## Co2Nb (P63/mmc), uniaxial [0001] strain of -1.5%
HSE06 results
calculated electronic band gap: 0.00 eV
experimental value: unstrained Co2Nb (MgCu2 type, Fd-3m): band gap = 0 eV (a metal, no gap)

## Sn2GeTeSe3 (P1)
LDA results
calculated electronic band gap: 0.00 eV